At the DFT (r2SCAN) level, ZrTeF2 (space group P4/nmm) shows a bulk modulus K of 98 GPa.
According to DFT (r2SCAN), CsCuZrTe3 (space group Cmcm) has a bulk modulus K of 27 GPa.
According to DFT (r2SCAN), a (101) slab of Hf₂RuPdAs₂ (space group I4̄2d, #122) (remark: may be polar) has an E_surf of 1.79 J m⁻².
According to DFT (r2SCAN), a (001) slab of CuZnNiTeO₆ (space group Ibca, #73) (on: cation) has an adsorption energy E_ads of NH₃ on a surface metal or metalloid cation of -1.59 eV.